Q: What does PBEsol give for wurtzite Al0.75Sc0.25N with 8.33% Gd on the cation sublattice (stress-free, one quasi-random Al32Sc12Gd4N48 cell, single domain) (remark: not checked against measurements)?
A: The piezoelectric tensor element e33 is 2.45 C m⁻², the piezoelectric tensor element e31 is -0.73 C m⁻², the piezoelectric tensor element e15 is -0.32 C m⁻² and the effective e31 of a clamped film is -2.23 C m⁻².

Q: What does LDA give for polar orthorhombic (Pca21) ZrO2 with Ti on 3.12% of the cation sites (stress-free, one quasi-random Zr31TiO64 cell, single domain, axis 1 the long one and 3 along the polarization as counted from fluorite) (remark: not checked against measurements)?
A: The piezoelectric tensor element e33 is -1.85 C m⁻², the piezoelectric tensor element e31 is -1.44 C m⁻², the piezoelectric tensor element e32 is -1.85 C m⁻², the piezoelectric tensor element e15 is -0.25 C m⁻² and the piezoelectric tensor element e24 is 0.80 C m⁻².

Q: What does HSE06 give for polar o-HfO2 with 12.5% of the cations replaced by Cr and 3.12% of the O sites left vacant as compensation (stress-free, one quasi-random Hf28Cr4O62 cell, single domain, axis 1 the long one and 3 along the polarization as counted from fluorite) (remark: not checked against measurements)?
A: The piezoelectric tensor element e33 is -1.10 C m⁻², the piezoelectric tensor element e31 is -1.36 C m⁻², the piezoelectric tensor element e32 is -1.12 C m⁻², the piezoelectric tensor element e15 is -0.23 C m⁻² and the piezoelectric tensor element e24 is 0.44 C m⁻².

Q: What does r2SCAN give for wurtzite ZnO with Cd on 25% of the cation sites ((0001) film at +2% biaxial strain, one quasi-random Zn36Cd12O48 cell, single domain) (remark: not checked against measurements)?
A: The piezoelectric tensor element e33 is 1.73 C m⁻², the piezoelectric tensor element e31 is -0.50 C m⁻², the piezoelectric tensor element e15 is -0.43 C m⁻² and the effective e31 of a clamped film is -1.68 C m⁻².

Q: What does r2SCAN give for wurtzite-type AlN with calcium substituted on 16.7% and hafnium on 16.7% of the cation sites ((0001) film at 0% biaxial strain, one quasi-random Al32Ca8Hf8N48 cell, single domain) (remark: not checked against measurements)?
A: The piezoelectric tensor element e33 is 1.61 C m⁻², the piezoelectric tensor element e31 is -0.73 C m⁻², the piezoelectric tensor element e15 is -0.30 C m⁻² and the effective e31 of a clamped film is -1.54 C m⁻².

Q: What does r2SCAN+rVV10 give for wurtzite GaN with 8.33% La on the cation sublattice ((0001) film at -1% biaxial strain, one quasi-random Ga44La4N48 cell, single domain) (remark: not checked against measurements)?
A: The piezoelectric tensor element e33 is 0.79 C m⁻², the piezoelectric tensor element e31 is -0.57 C m⁻², the piezoelectric tensor element e15 is -0.44 C m⁻² and the effective e31 of a clamped film is -0.82 C m⁻².

Q: What does LDA give for wurtzite-type AlN with gallium substituted on 16.7% and lanthanum on 16.7% of the cation sites (stress-free, one quasi-random Al32Ga8La8N48 cell, single domain) (remark: not checked against measurements)?
A: The piezoelectric tensor element e33 is 1.31 C m⁻², the piezoelectric tensor element e31 is -0.60 C m⁻², the piezoelectric tensor element e15 is -0.57 C m⁻² and the effective e31 of a clamped film is -1.06 C m⁻².

Q: What does HSE06 give for polar orthorhombic (Pca21) Hf0.5Zr0.5O2 with Nb on 12.5% of the cation sites and N on 6.25% of the anion sites (stress-free, one quasi-random Hf14Zr14Nb4O60N4 cell, single domain, axis 1 the long one and 3 along the polarization as counted from fluorite) (remark: not checked against measurements)?
A: The piezoelectric tensor element e33 is -1.31 C m⁻², the piezoelectric tensor element e31 is -2.53 C m⁻², the piezoelectric tensor element e32 is -1.86 C m⁻², the piezoelectric tensor element e15 is -0.46 C m⁻² and the piezoelectric tensor element e24 is 0.70 C m⁻².

Q: What does r2SCAN give for wurtzite-type GaN with beryllium substituted on 16.7% and silicon on 16.7% of the cation sites (stress-free, one quasi-random Ga32Be8Si8N48 cell, single domain) (remark: not checked against measurements)?
A: The piezoelectric tensor element e33 is 0.56 C m⁻², the piezoelectric tensor element e31 is -0.22 C m⁻², the piezoelectric tensor element e15 is -0.15 C m⁻² and the effective e31 of a clamped film is -0.35 C m⁻².

Q: What does r2SCAN+rVV10 give for wurtzite Al0.75Sc0.25N with 8.33% Y on the cation sublattice ((0001) film at -1% biaxial strain, one quasi-random Al32Sc12Y4N48 cell, single domain) (remark: not checked against measurements)?
A: The piezoelectric tensor element e33 is 2.12 C m⁻², the piezoelectric tensor element e31 is -0.76 C m⁻², the piezoelectric tensor element e15 is -0.39 C m⁻² and the effective e31 of a clamped film is -1.89 C m⁻².

Q: What does r2SCAN give for wurtzite-phase AlN ((0001) film at +2% biaxial strain, single domain) (remark: not checked against measurements)?
A: The piezoelectric tensor element e33 is 1.85 C m⁻², the piezoelectric tensor element e31 is -0.47 C m⁻², the piezoelectric tensor element e15 is -0.17 C m⁻² and the effective e31 of a clamped film is -1.05 C m⁻².

Task: estimate the r2SCAN+rVV10 result for polar orthorhombic (Pca21) ZrO2 with Ba on 3.12% of the cation sites and compensating vacancies on 1.56% of the O sites ((111) film at -1% biaxial strain, one quasi-random Zr31BaO63 cell, single domain, axis 1 the long one and 3 along the polarization as counted from fluorite) (remark: not checked against measurements).
Answer: piezoelectric tensor element e33 -1.94 C m⁻², piezoelectric tensor element e31 -1.45 C m⁻², piezoelectric tensor element e32 -2.16 C m⁻², piezoelectric tensor element e15 -0.21 C m⁻² and piezoelectric tensor element e24 0.65 C m⁻²

Q: What does PBEsol give for wurtzite ZnS with Mg on 8.33% of the cation sites (stress-free, one quasi-random Zn44Mg4S48 cell, single domain) (remark: not checked against measurements)?
A: The piezoelectric tensor element e33 is 0.22 C m⁻², the piezoelectric tensor element e31 is -0.17 C m⁻², the piezoelectric tensor element e15 is -0.11 C m⁻² and the effective e31 of a clamped film is -0.24 C m⁻².

Task: estimate the HSE06 result for polar orthorhombic (Pca21) ZrO2 with Lu on 6.25% of the cation sites and Ta on 6.25% of the cation sites (stress-free, one quasi-random Zr28Lu2Ta2O64 cell, single domain, axis 1 the long one and 3 along the polarization as counted from fluorite) (remark: not checked against measurements).
Answer: piezoelectric tensor element e33 -1.40 C m⁻², piezoelectric tensor element e31 -2.12 C m⁻², piezoelectric tensor element e32 -1.76 C m⁻², piezoelectric tensor element e15 -0.33 C m⁻² and piezoelectric tensor element e24 0.66 C m⁻²

Q: What does LDA give for the polar Pca2₁ phase of ZrO2 with 6.25 cat.% La and compensating vacancies on 1.56% of O sites, the La filling adjacent cation planes perpendicular to b in turn (stress-free, Zr30La2O63 cell, single domain, axis 1 the long one and 3 along the polarization as counted from fluorite) (remark: not checked against measurements)?
A: The piezoelectric tensor element e33 is -2.08 C m⁻², the piezoelectric tensor element e31 is -1.23 C m⁻², the piezoelectric tensor element e32 is -1.48 C m⁻², the piezoelectric tensor element e15 is -0.25 C m⁻² and the piezoelectric tensor element e24 is 0.80 C m⁻².

Task: estimate the LDA result for polar o-ZrO2 with 6.25% of the cations replaced by Ga and 1.56% of the O sites left vacant as compensation ((111) film at +2% biaxial strain, one quasi-random Zr30Ga2O63 cell, single domain, axis 1 the long one and 3 along the polarization as counted from fluorite) (remark: not checked against measurements).
Answer: piezoelectric tensor element e33 -1.29 C m⁻², piezoelectric tensor element e31 -0.94 C m⁻², piezoelectric tensor element e32 -2.14 C m⁻², piezoelectric tensor element e15 -0.10 C m⁻² and piezoelectric tensor element e24 1.20 C m⁻²

Task: estimate the LDA result for wurtzite GaN with Ca on 12.5% of the cation sites and Zr on 12.5% of the cation sites (stress-free, one quasi-random Ga36Ca6Zr6N48 cell, single domain) (remark: not checked against measurements).
Answer: piezoelectric tensor element e33 1.55 C m⁻², piezoelectric tensor element e31 -0.54 C m⁻², piezoelectric tensor element e15 -0.30 C m⁻² and effective e31 of a clamped film -1.28 C m⁻²

Q: What does r2SCAN give for polar orthorhombic (Pca21) HfO2 with Y on 3.12% of the cation sites and Nb on 3.12% of the cation sites (stress-free, one quasi-random Hf30YNbO64 cell, single domain, axis 1 the long one and 3 along the polarization as counted from fluorite) (remark: not checked against measurements)?
A: The piezoelectric tensor element e33 is -1.31 C m⁻², the piezoelectric tensor element e31 is -1.99 C m⁻², the piezoelectric tensor element e32 is -1.51 C m⁻², the piezoelectric tensor element e15 is -0.31 C m⁻² and the piezoelectric tensor element e24 is 0.66 C m⁻².

Q: What does r2SCAN give for wurtzite AlN with 16.7% La on the cation sublattice ((0001) film at +1% biaxial strain, one quasi-random Al40La8N48 cell, single domain) (remark: not checked against measurements)?
A: The piezoelectric tensor element e33 is 1.27 C m⁻², the piezoelectric tensor element e31 is -0.51 C m⁻², the piezoelectric tensor element e15 is -0.48 C m⁻² and the effective e31 of a clamped film is -0.94 C m⁻².

Task: estimate the r2SCAN+rVV10 result for wurtzite-type AlN with lithium substituted on 4.17% and tantalum on 4.17% of the cation sites (stress-free, one quasi-random Al44Li2Ta2N48 cell, single domain) (remark: not checked against measurements).
Answer: piezoelectric tensor element e33 1.76 C m⁻², piezoelectric tensor element e31 -0.61 C m⁻², piezoelectric tensor element e15 -0.29 C m⁻² and effective e31 of a clamped film -1.20 C m⁻²

Q: What does LDA give for wurtzite-type AlN with gallium substituted on 12.5% and gadolinium on 12.5% of the cation sites (stress-free, one quasi-random Al36Ga6Gd6N48 cell, single domain) (remark: not checked against measurements)?
A: The piezoelectric tensor element e33 is 1.64 C m⁻², the piezoelectric tensor element e31 is -0.66 C m⁻², the piezoelectric tensor element e15 is -0.44 C m⁻² and the effective e31 of a clamped film is -1.32 C m⁻².

Q: What does HSE06 give for Ti-substituted Pca2₁ HfO2, 3.12% of cation sites (stress-free, one quasi-random Hf31TiO64 cell, single domain, axis 1 the long one and 3 along the polarization as counted from fluorite) (remark: not checked against measurements)?
A: The piezoelectric tensor element e33 is -1.53 C m⁻², the piezoelectric tensor element e31 is -2.43 C m⁻², the piezoelectric tensor element e32 is -1.70 C m⁻², the piezoelectric tensor element e15 is -0.45 C m⁻² and the piezoelectric tensor element e24 is 0.49 C m⁻².

Task: estimate the r2SCAN+rVV10 result for polar o-Hf0.5Zr0.5O2 with 3.12% of the cations replaced by Mg and 1.56% of the O sites left vacant as compensation ((001) film at +1% biaxial strain, one quasi-random Zr16Hf15MgO63 cell, single domain, axis 1 the long one and 3 along the polarization as counted from fluorite) (remark: not checked against measurements).
Answer: piezoelectric tensor element e33 -1.66 C m⁻², piezoelectric tensor element e31 -2.01 C m⁻², piezoelectric tensor element e32 -1.69 C m⁻², piezoelectric tensor element e15 -0.36 C m⁻² and piezoelectric tensor element e24 0.59 C m⁻²

Q: What does r2SCAN+rVV10 give for wurtzite GaN with 16.7% B on the cation sublattice ((0001) film at -2% biaxial strain, one quasi-random Ga40B8N48 cell, single domain) (remark: not checked against measurements)?
A: The piezoelectric tensor element e33 is -0.13 C m⁻², the piezoelectric tensor element e31 is -0.60 C m⁻², the piezoelectric tensor element e15 is -0.37 C m⁻² and the effective e31 of a clamped film is -0.57 C m⁻².